{"compound": "tetragonal SrCuGe3", "space_group": "I4mm, #107", "method": "PBEsol", "lowest zone-centre optic mode frequency (negative when imaginary) [cm^-1]": 95.34, "phonon resistivity ρph perpendicular to c at T = 300 K [μΩ·cm]": 11.49, "c-axis resistivity due to electron-phonon scattering at 300 K [μΩ·cm]": 78.65, "electron-phonon coupling strength λ": 0.372, "electron mean free path (EMFP) at 300 K [nm]": 11.52}
{"compound": "trigonal RaPbSeO6", "space_group": "P312, #149", "method": "LDA", "mean clamped-ion dielectric constant": 4.094, "n∞ (orientational average)": 2.023}
{"compound": "monoclinic Ag2CO3", "space_group": "P2_1/m, #11", "method": "r2SCAN", "remark": "without LO-TO splitting", "maximum zone-center phonon frequency (no LO-TO splitting) [cm^-1]": 1515}
{"compound": "tetragonal NbAu6Ga", "space_group": "P4/mmm, #123", "method": "MACE-MPA-0 (machine-learned potential)", "bulk modulus [GPa]": 130}
{"compound": "tetragonal ScHfAuZn", "space_group": "P4mm, #99", "method": "optB88-vdW", "enthalpy of formation [eV atom⁻¹]": -0.5}
{"compound": "orthorhombic RuFeO3", "space_group": "Amm2, #38", "method": "optB88-vdW", "remark": "not the ground state", "calculated Eg [eV]": 0.0}
{"compound": "La4S2TeSeH4", "space_group": "C2/m", "system": "+1.5% biaxial strain in the (010) plane, other dimensions held", "method": "r2SCAN", "lowest zone-centre optic mode frequency (negative when imaginary) [cm^-1]": 78.11, "mean clamped-ion dielectric constant": 7.220, "n∞ (orientational average)": 2.687}
{"compound": "L12 Co3Pt", "method": "WC", "DOS near EF (about ±0.2 eV) [states/eV per atom]": 1.223, "Fermi-surface average of vF [10⁵ m/s]": 3.226, "spin polarisation in the vicinity of the Fermi level [%]": -68.94, "maximum spin magnetic moment on a single atom [Bohr magnetons]": 1.808}
{"compound": "hexagonal Pt2B", "space_group": "P6_3/mmc, #194", "method": "r2SCAN", "atomic volume [Å³/atom]": 13}
{"compound": "tetragonal CaCo2Si2", "space_group": "I4/mmm, #139", "system": "under biaxial strain of +2.4% in the (001) plane, other dimensions fixed", "method": "r2SCAN", "nearest-neighbor distance averaged over all atoms [Å]": 2.444, "shortest Si–neighbor distance in the first coordination shell [Å]": 2.279, "longest Si bond length in the first coordination shell [Å]": 2.279}
{"compound": "orthorhombic PdSe2F", "space_group": "C222_1, #20", "method": "r2SCAN", "longest Se bond length in the first coordination shell [Å]": 2.829}
{"compound": "orthorhombic Sr2PdPtSn6", "space_group": "Amm2, #38", "method": "r2SCAN", "DOS near EF (about ±0.2 eV) [states/eV per atom]": 0.346}